Computed values

1. Ca$_8$Zn$_4$Ge$_5$Si$_3$O$_{28}$ (P1, triclinic): r2SCAN+rVV10 bulk modulus B 82 GPa
2. Nb3GaSi (Cmmm), (131) surface: the study of adsorption in HSE06+D4 (starting from r2SCAN's structures) energy change on hydrogen adsorption using the HSE06 hybrid functional with Grimme's D4 dispersion -1.49 eV
3. YInO$_3$ (P6$_3$cm, hexagonal): r²SCAN shear modulus G 64 GPa, tensile modulus 170 GPa
4. Hf11N12 (P-1), dilute Sb solute: r²SCAN enthalpy of solution of Sb substituting for N 5.46 eV, E$_{sol}$(Sb_N) at the solubility limit 5.46 eV, volume change per Sb atom substituting for N 14.4 Å3